| crystal | system | functional | remark | result |
|---|---|---|---|---|
| bare RuO2(110) | reaction HfCl4 → HfCl3* + Cl* (dissociative adsorption), 1.18 nm² cell | transition-state theory on RPBE//r²SCAN+rVV10 | r2SCAN+rVV10 missed its lab check on barriers; a higher saddle may lie on the way; its electronic state is in doubt; r2SCAN+rVV10's magnetism here may be an artefact | log10 k_ads→TS (k in s⁻¹) at 100 °C 11.0; log10 k_ads→TS (k in s⁻¹) at 200 °C 11.5; log10 k_ads→TS (k in s⁻¹) at 300 °C 11.8; log10 k_ads→TS (k in s⁻¹) at 400 °C 12.0 |
| OH-terminated α-cristobalite SiO2(101), 4.9 single SiOH/nm² | reaction O-Si(OEt)3* → O-Si(OH)(OEt)2* + CH2=CH2 (alkene elimination; following O-H* + Si(OEt)4 → O-Si(OEt)3* + EtOH; the grafted Si is bonded to one O of the surface), 1.63 nm² cell | transition-state theory on r²SCAN+rVV10 | not checked against measurements | log10 k (k in s⁻¹) at 100 °C -13.0; log10 k (k in s⁻¹) at 200 °C -7.6; log10 k (k in s⁻¹) at 300 °C -4.0; log10 k (k in s⁻¹) at 400 °C -1.5 |
| otherwise adsorbate-free Si(001)-2×1 at −1.5% in-plane strain | reaction SiH2Cl* → SiH2* + Cl* (decomposition of an adsorbed fragment; the group's Cl moves to a surface Si atom that is three or more bonds from its site, and its Si atom bonds to a surface Si atom that is two bonds from its site) at the two atoms of one dimer (Si-SiH2Cl and Si-Cl), 2.29 nm² cell | transition-state theory on RPBE//r²SCAN+rVV10 | r2SCAN+rVV10 missed its lab check on barriers; a state with two lone dangling bonds may have a lower, spin-polarized form | log10 k (k in s⁻¹) at 400 °C 6.1; log10 k (k in s⁻¹) at 600 °C 7.4; log10 k (k in s⁻¹) at 800 °C 8.2; log10 k (k in s⁻¹) at 1000 °C 8.7 |
| hydroxylated monoclinic HfO2(-111), with 2.3 terminal OH and 2.3 bridging OH per nm² | reaction O-H* + Hf(OtBu)4 → O-Hf(OtBu)3* + tBuOH (first ligand exchange), 1.31 nm² cell | transition-state theory on r²SCAN+rVV10 | this method missed its lab check on barriers; a higher saddle may lie on the way; crowded by its periodic images; the products lie above the transition state | log10 k_ads→TS (k in s⁻¹) at 100 °C -1.6; log10 k_ads→TS (k in s⁻¹) at 200 °C 1.4; log10 k_ads→TS (k in s⁻¹) at 300 °C 3.4; log10 k_ads→TS (k in s⁻¹) at 400 °C 4.8 |
| amorphous InGaZnO4 with an areal OH density of 6.9 groups/nm² | reaction O-SiH2(NEt2)* + H2O → O-SiH2(OH)* + HNEt2 (co-reactant's ligand exchange; following O-H* + SiH2(NEt2)2 → O-SiH2(NEt2)* + HNEt2; the grafted Si is bonded to one O of the surface), 1.16 nm² cell | transition-state theory on HSE06-D3(BJ)//r²SCAN+rVV10 | r2SCAN+rVV10 missed its lab check on barriers; a lower path may exist; one patch of a glass that a learned potential made | log10 k_ads→TS (k in s⁻¹) at 300 °C 3.6; log10 k_ads→TS (k in s⁻¹) at 400 °C 4.8 |
| Si0.5Ge0.5(001)-(2×1):H, with the reaction site excluded from the H coverage | reaction Cl* + H* → HCl(g) (recombinative desorption) at neighbouring atoms of two dimers in one row (Si-Cl and Si-H), 2.46 nm² cell | transition-state theory on r²SCAN+rVV10 | this method missed its lab check on barriers; one random arrangement of the alloy; the products lie above the transition state | log10 k (k in s⁻¹) at 400 °C -8.3; log10 k (k in s⁻¹) at 600 °C -3.1; log10 k (k in s⁻¹) at 800 °C 0.1; log10 k (k in s⁻¹) at 1000 °C 2.3 |
| Re(0001) with 1.0 F/nm² on the terrace | etch step *ReF4 + *F → ReF5(g) (the Re is an adatom, and takes F from the terrace), 1.05 nm² cell | transition-state theory on RPBE//r²SCAN+rVV10 | not checked against measurements; a higher saddle may lie on the way; the products lie above the transition state | log10 k for crossing the barrier at 25 °C (k in s⁻¹) -0.6; log10 k for crossing the barrier at 250 °C (k in s⁻¹) 5.0; log10 k for crossing the barrier at 600 °C (k in s⁻¹) 8.0 |
| TiN(111), with a full layer of NH in the places of the next N | reaction N-H* + HfCl4 → N-HfCl3* + HCl (first ligand exchange), 0.93 nm² cell | transition-state theory on rev-vdW-DF2//r²SCAN+rVV10 | r2SCAN+rVV10 missed its lab check on barriers | log10 k_ads→TS (k in s⁻¹) at 100 °C 9.8; log10 k_ads→TS (k in s⁻¹) at 200 °C 10.5; log10 k_ads→TS (k in s⁻¹) at 300 °C 11.0; log10 k_ads→TS (k in s⁻¹) at 400 °C 11.3 |
| otherwise H-covered 4H-SiC(0001) with bilayer steps | reaction F* + H* → HF(g) (recombinative desorption) at two neighbouring atoms of a step's edge (C-F and C-H), 2.62 nm² cell | transition-state theory on r²SCAN+rVV10 | this method missed its lab check on barriers; a higher saddle may lie on the way; a spin crossing wasn't calculated; other bonds change too; the surface rearranged as it relaxed | log10 k (k in s⁻¹) at 1100 °C 3.3; log10 k (k in s⁻¹) at 1350 °C 5.1; log10 k (k in s⁻¹) at 1600 °C 6.4 |
| Ge(100)-2×1 covered by OH and H (one each per dimer), same-side OH arrangement along the dimer row | reaction O-H* + BCl3 → O-BCl2* + HCl (first ligand exchange), 1.28 nm² cell | transition-state theory on ωB97M-V//r²SCAN+rVV10 | r2SCAN+rVV10 missed its lab check on barriers | log10 k_ads→TS (k in s⁻¹) at 100 °C 0.4; log10 k_ads→TS (k in s⁻¹) at 200 °C 3.2; log10 k_ads→TS (k in s⁻¹) at 300 °C 5.0; log10 k_ads→TS (k in s⁻¹) at 400 °C 6.3 |
| fluorinated wz-ZnO(10-10), 11.9 F nm⁻² | ligand transfer F* + AlH(CH3)2 → H* + AlF(CH3)2, which hands H to a top Zn atom (originally bonded to 4 F and 1 O), 1.34 nm² cell | transition-state theory on r²SCAN+rVV10 | this method missed its lab check on barriers; a lower path may exist; the products lie above the transition state; the surface is metastable, as it has a lower form | log10 k_ads→TS (s⁻¹) at 150 °C, adsorbed state as reactant 7.6; log10 k_ads→TS (s⁻¹) at 250 °C, adsorbed state as reactant 8.7; log10 k_ads→TS (s⁻¹) at 350 °C, adsorbed state as reactant 9.5 |
| OH-terminated α-Al2O3(0001) with a bridging-OH coverage of 15.3 per nm² | reaction O-AlMe2* → O-Al(CH2)* + CH4 (hydrogen transfer between ligands; following O-H* + AlMe3 → O-AlMe2* + CH4; the grafted Al is bonded to one O and one OH of the surface), 1.37 nm² cell | transition-state theory on rev-vdW-DF2//r²SCAN+rVV10 | not checked against measurements; a lower path may exist | log10 k (k in s⁻¹) at 100 °C -23.2; log10 k (k in s⁻¹) at 200 °C -15.6; log10 k (k in s⁻¹) at 300 °C -10.6; log10 k (k in s⁻¹) at 400 °C -7.1 |
| GaN(10-10) with adsorbed NH2 (one per top Ga) and H (one per top N) | reaction N-H* + N-GaMe2* → (N)2GaMe* + CH4 (later ligand exchange; following N-H* + GaMe3 → N-GaMe2* + CH4; the grafted Ga is bonded to one N and one NH2 of the surface), 0.99 nm² cell | transition-state theory on RPBE//r²SCAN+rVV10 | r2SCAN+rVV10 missed its lab check on barriers; a lower path may exist | log10 k (k in s⁻¹) at 100 °C -9.2; log10 k (k in s⁻¹) at 200 °C -4.6; log10 k (k in s⁻¹) at 300 °C -1.6; log10 k (k in s⁻¹) at 400 °C 0.5 |
| Mo(110) with 3.6 F/nm² on the terrace | etch step *MoOF2 + *F → MoOF3(g) (the Mo is an adatom, and takes F from the terrace), 1.12 nm² cell | transition-state theory on r²SCAN+rVV10 | not checked against measurements; the products lie above the transition state | log10 k for crossing the barrier at 25 °C (k in s⁻¹) 4.5; log10 k for crossing the barrier at 250 °C (k in s⁻¹) 7.9; log10 k for crossing the barrier at 600 °C (k in s⁻¹) 9.7 |
| β-Si3N4(0001) (NH2: 6.0 nm⁻², NH: 6.0 nm⁻²) | etch step (*N)2(*NH)Si(OH) + HF(g) + H2O(g) → (*N)2(*NH)SiF + H2O(g) + H2O(g) (HF replacing OH, with H2O as the proton's relay), 1.50 nm² cell | transition-state theory on HSE06-D3(BJ)//r²SCAN+rVV10 | r2SCAN+rVV10 missed its lab check on barriers; a higher saddle may lie on the way | log10 of the elementary-step rate constant in s⁻¹ from the adsorbed state at T = 25 °C -18.4; log10 of the elementary-step rate constant in s⁻¹ from the adsorbed state at T = 250 °C -5.7; log10 of the elementary-step rate constant in s⁻¹ from the adsorbed state at T = 600 °C 1.1 |
| clean tungsten (110) surface | reaction HfCl4 → HfCl3* + Cl* (dissociative adsorption), 1.13 nm² cell | transition-state theory on RPBE//r²SCAN+rVV10 | r2SCAN+rVV10 missed its lab check on barriers; a lower path may exist | log10 k_ads→TS (k in s⁻¹) at 100 °C 7.2; log10 k_ads→TS (k in s⁻¹) at 200 °C 8.3; log10 k_ads→TS (k in s⁻¹) at 300 °C 9.0; log10 k_ads→TS (k in s⁻¹) at 400 °C 9.5 |